DFT results

Compound & Space group & Theory & Bulk modulus [GPa] \\
\hline
Co4MoHf & F-43m, No. 216 & SevenNet-l3i5 (machine-learned potential) & 231 \\
SrCuN & P63/mmc & DFT (PBE) & 83 \\